[r2SCAN] ordered Mg₀.₅Cd₀.₅S in P-3m1: Voigt–Reuss–Hill shear modulus = 29.95 GPa, polycrystalline Young's modulus (Hill) = 79.86 GPa, second-order elastic constant C11 = 127.8 GPa, second-order elastic constant C12 = 59.66 GPa, second-order elastic constant C13 = 43.70 GPa
[PBEsol] Hg₂BeSeTe₂ in P3m1 (remark: doubtful: the cell is unstable against strain in DFT): Voigt–Reuss–Hill shear modulus = 9.51 GPa, polycrystalline Young's modulus (Hill) = 26.71 GPa, second-order elastic constant C11 = 50.63 GPa, second-order elastic constant C12 = 41.93 GPa, second-order elastic constant C13 = 36.70 GPa, second-order elastic constant C33 = 96.47 GPa